First-principles data

Formula, Symmetry, System, expt., Theory, Calculated E_gap [eV]
SiGe, Fmmm, -, "Si0.5Ge0.5 (alloy, amorphous): optical gap 1.43 eV (film, hydrogenated a-Si,Ge:H, about 50 at.% Ge, magnetron sputtered, Tauc plot)", DFT-LDA, 0.00
Ga3AlBAs5, Imm2, "(100) facet, film thickness 7.7 Å", -, r2SCAN meta-GGA, 0.59
PtGeTe, Pca21, "(010) facet, film thickness 18.9 Å", -, HSE06 hybrid DFT, 0.26
CaO3, Aea2, -, -, HSE06 hybrid DFT, 4.77
Ta2MoIr3, Pmc21, -, -, MS1, 0.00
SrWGaO5, C2/c, "(010) facet, film thickness 9.1 Å", -, HSE06 hybrid DFT, 2.83
BaAg2Bi2, P4/nmm, -, -, HSE12s, 0.00
RuRh2Pt6, C2/m, "(010) facet, film thickness 7.7 Å", -, r2SCAN meta-GGA, 0.00